Computed values

| Compound | Space group | Method | Cell volume per atom [Å³ per atom] |
|---|---|---|---|
| MgYAu2 | Fm-3m | PET-MAD-S 1.6 (machine-learned potential) | 20.9 |